Calculated properties

r2SCAN gives La3Pd4Zn7 (Immm) an E$_p$,mid/E$_p$,max of the three principal plasma energies of 0.75, a solar-weighted absorptance of a planar surface of 36 %, a visible light transmittance of a film 200 nm thick of 0.00 %, a LSPR quality factor −ε′/ε″ (λ = 555 nm) of 0.41, an optical reflectivity at a wavelength of 555 nm of 57 % and a reflectance difference between polarizations at 555 nm of 9 points. r2SCAN predicts that HfSiSe (P4/nmm, tetragonal) has an E$_p$,mid/E$_p$,max of the three principal plasma energies of 1, a solar-weighted absorptance of a planar surface of 56 %, a visible light transmittance of a film 200 nm thick of 0.00 %, a LSPR quality factor −ε′/ε″ (λ = 555 nm) of 0.00, an optical reflectivity at a wavelength of 555 nm of 34 % and a reflectance difference between polarizations at 555 nm of 4 points. r2SCAN gives ScCuSi (P-62m, hexagonal) an E$_p$,mid/E$_p$,max of the three principal plasma energies of 0.64, a solar-weighted absorptance of a planar surface of 49 %, a visible light transmittance of a film 10 nm thick of 25 %, a LSPR quality factor −ε′/ε″ (λ = 633 nm) of 0.00, an optical reflectivity at a wavelength of 633 nm of 49 % and a reflectance difference between polarizations at 633 nm of 0 points. r2SCAN predicts that Ta$_3$B$_2$ (P4/mbm, tetragonal) has an E$_p$,mid/E$_p$,max of the three principal plasma energies of 0.78, a solar-weighted absorptance of a planar surface of 44 %, a visible light transmittance of a film 10 nm thick of 21 %, a LSPR quality factor −ε′/ε″ (λ = 555 nm) of 0.00, an optical reflectivity at a wavelength of 555 nm of 52 % and a reflectance difference between polarizations at 555 nm of 6 points. r2SCAN predicts that Y$_6$CoBi$_2$ (P-62m, hexagonal) has an E$_p$,mid/E$_p$,max of the three principal plasma energies of 0.51, a solar-weighted absorptance of a planar surface of 53 %, a visible light transmittance of a film 200 nm thick of 0.00 %, a LSPR quality factor −ε′/ε″ (λ = 555 nm) of 0.00, an optical reflectivity at a wavelength of 555 nm of 40 % and a reflectance difference between polarizations at 555 nm of 2 points. r2SCAN predicts that Mn$_5$Ga (Cmmm, orthorhombic) has an E$_p$,mid/E$_p$,max of the three principal plasma energies of 0.99, a solar-weighted absorptance of a planar surface of 45 %, a visible light transmittance of a film 10 nm thick of 34 %, a LSPR quality factor −ε′/ε″ (λ = 633 nm) of 0.00, an optical reflectivity at a wavelength of 633 nm of 47 % and a reflectance difference between polarizations at 633 nm of 7 points. r2SCAN gives Tm$_2$Ta$_3$Ge$_4$ (P2$_1$/c, monoclinic) an E$_p$,mid/E$_p$,max of the three principal plasma energies of 0.92, a solar-weighted absorptance of a planar surface of 49 %, a visible light transmittance of a film 200 nm thick of 0.00 %, a LSPR quality factor −ε′/ε″ (λ = 555 nm) of 0.00, an optical reflectivity at a wavelength of 555 nm of 47 % and a reflectance difference between polarizations at 555 nm of 1 points. r2SCAN+rVV10 gives BaY2O2 (I4/mmm) an E$_p$,mid/E$_p$,max of the three principal plasma energies of 1, a solar-weighted absorptance of a planar surface of 59 %, a visible light transmittance of a film 10 nm thick of 66 %, a LSPR quality factor −ε′/ε″ (λ = 633 nm) of 0.00, an optical reflectivity at a wavelength of 633 nm of 29 % and a reflectance difference between polarizations at 633 nm of 4 points. r2SCAN gives MnFeCo$_6$ (Amm2, orthorhombic) an E$_p$,mid/E$_p$,max of the three principal plasma energies of 1, a solar-weighted absorptance of a planar surface of 35 %, a visible light transmittance of a film 200 nm thick of 0.00 %, a LSPR quality factor −ε′/ε″ (λ = 555 nm) of 0.10, an optical reflectivity at a wavelength of 555 nm of 56 % and a reflectance difference between polarizations at 555 nm of 1 points. r2SCAN predicts that HgCd$_3$ (P6$_3$/mmc, hexagonal) has an E$_p$,mid/E$_p$,max of the three principal plasma energies of 1, a solar-weighted absorptance of a planar surface of 16 %, a visible light transmittance of a film 200 nm thick of 0.00 %, a LSPR quality factor −ε′/ε″ (λ = 555 nm) of 1.00, an optical reflectivity at a wavelength of 555 nm of 76 % and a reflectance difference between polarizations at 555 nm of 35 points. r2SCAN gives Ta$_4$Ni$_2$C (Fd-3m, cubic) an E$_p$,mid/E$_p$,max of the three principal plasma energies of 1, a solar-weighted absorptance of a planar surface of 46 %, a visible light transmittance of a film 10 nm thick of 21 %, a LSPR quality factor −ε′/ε″ (λ = 633 nm) of 0.00, an optical reflectivity at a wavelength of 633 nm of 52 % and a reflectance difference between polarizations at 633 nm of 0 points. r2SCAN+rVV10 predicts that Au$_{12}$HgSn$_6$ (R-3, rhombohedral) has an E$_p$,mid/E$_p$,max of the three principal plasma energies of 1, a solar-weighted absorptance of a planar surface of 27 %, a visible light transmittance of a film 10 nm thick of 22 %, a LSPR quality factor −ε′/ε″ (λ = 1064 nm) of 0.67, an optical reflectivity at a wavelength of 1064 nm of 77 % and a reflectance difference between polarizations at 1064 nm of 4 points. r2SCAN gives NdPr2Si2 (P4/mbm) an E$_p$,mid/E$_p$,max of the three principal plasma energies of 0.98, a solar-weighted absorptance of a planar surface of 48 %, a visible light transmittance of a film 10 nm thick of 32 %, a LSPR quality factor −ε′/ε″ (λ = 633 nm) of 0.00, an optical reflectivity at a wavelength of 633 nm of 48 % and a reflectance difference between polarizations at 633 nm of 4 points. r2SCAN predicts that Zr$_2$N (P4$_2$/mnm, tetragonal) has an E$_p$,mid/E$_p$,max of the three principal plasma energies of 0.60, a solar-weighted absorptance of a planar surface of 49 %, a visible light transmittance of a film 10 nm thick of 32 %, a LSPR quality factor −ε′/ε″ (λ = 633 nm) of 0.00, an optical reflectivity at a wavelength of 633 nm of 44 % and a reflectance difference between polarizations at 633 nm of 10 points. r2SCAN predicts that LiSr$_3$Tl (Cmcm, orthorhombic) has an E$_p$,mid/E$_p$,max of the three principal plasma energies of 0.90, a solar-weighted absorptance of a planar surface of 42 %, a visible light transmittance of a film 200 nm thick of 0.00 %, a LSPR quality factor −ε′/ε″ (λ = 555 nm) of 0.36, an optical reflectivity at a wavelength of 555 nm of 46 % and a reflectance difference between polarizations at 555 nm of 8 points. r2SCAN predicts that BaCuBi (P6$_3$/mmc, hexagonal) (remark: only rough, in a semimetal) has an E$_p$,mid/E$_p$,max of the three principal plasma energies of 1. r2SCAN predicts that Y$_3$Cu$_2$Ga$_3$ (Cmcm, orthorhombic) has an E$_p$,mid/E$_p$,max of the three principal plasma energies of 0.65, a solar-weighted absorptance of a planar surface of 44 %, a visible light transmittance of a film 10 nm thick of 37 %, a LSPR quality factor −ε′/ε″ (λ = 633 nm) of 0.26, an optical reflectivity at a wavelength of 633 nm of 53 % and a reflectance difference between polarizations at 633 nm of 11 points. r2SCAN predicts that Ho$_3$Pd$_2$Ga$_9$ (Immm, orthorhombic) has an E$_p$,mid/E$_p$,max of the three principal plasma energies of 0.87, a solar-weighted absorptance of a planar surface of 40 %, a visible light transmittance of a film 10 nm thick of 14 %, a LSPR quality factor −ε′/ε″ (λ = 633 nm) of 0.00, an optical reflectivity at a wavelength of 633 nm of 63 % and a reflectance difference between polarizations at 633 nm of 8 points. r2SCAN gives TaV$_2$W$_2$Si$_{10}$ (P6$_2$22, hexagonal) an E$_p$,mid/E$_p$,max of the three principal plasma energies of 1, a solar-weighted absorptance of a planar surface of 51 %, a visible light transmittance of a film 200 nm thick of 0.00 %, a LSPR quality factor −ε′/ε″ (λ = 555 nm) of 0.00, an optical reflectivity at a wavelength of 555 nm of 52 % and a reflectance difference between polarizations at 555 nm of 5 points. r2SCAN gives Zr$_3$Te$_2$ (I4/mmm, tetragonal) an E$_p$,mid/E$_p$,max of the three principal plasma energies of 1, a solar-weighted absorptance of a planar surface of 58 %, a LSPR quality factor −ε′/ε″ (λ = 1550 nm) of 0.00, an optical reflectivity at a wavelength of 1550 nm of 50 % and a reflectance difference between polarizations at 1550 nm of 11 points. r2SCAN predicts that Y$_3$Te$_3$S (I4$_1$32, cubic) has an E$_p$,mid/E$_p$,max of the three principal plasma energies of 1, a solar-weighted absorptance of a planar surface of 71 %, a visible light transmittance of a film 10 nm thick of 55 %, a LSPR quality factor −ε′/ε″ (λ = 633 nm) of 0.00, an optical reflectivity at a wavelength of 633 nm of 30 % and a reflectance difference between polarizations at 633 nm of 0 points. r2SCAN gives Nb$_3$NiSi$_3$ (C2/m, monoclinic) an E$_p$,mid/E$_p$,max of the three principal plasma energies of 0.94, a solar-weighted absorptance of a planar surface of 45 %, a visible light transmittance of a film 10 nm thick of 24 %, a LSPR quality factor −ε′/ε″ (λ = 555 nm) of 0.00, an optical reflectivity at a wavelength of 555 nm of 50 % and a reflectance difference between polarizations at 555 nm of 6 points. r2SCAN+rVV10 predicts that Sc$_2$TiIr$_5$B$_2$ (P4/mbm, tetragonal) has an E$_p$,mid/E$_p$,max of the three principal plasma energies of 0.15, a solar-weighted absorptance of a planar surface of 47 %, a visible light transmittance of a film 10 nm thick of 19 %, a LSPR quality factor −ε′/ε″ (λ = 633 nm) of 0.00, an optical reflectivity at a wavelength of 633 nm of 50 % and a reflectance difference between polarizations at 633 nm of 4 points. r2SCAN predicts that La$_5$Sn$_2$Bi$_2$ (Cmce, orthorhombic) has an E$_p$,mid/E$_p$,max of the three principal plasma energies of 0.92, a solar-weighted absorptance of a planar surface of 57 %, a visible light transmittance of a film 10 nm thick of 33 %, a LSPR quality factor −ε′/ε″ (λ = 633 nm) of 0.00, an optical reflectivity at a wavelength of 633 nm of 39 % and a reflectance difference between polarizations at 633 nm of 2 points.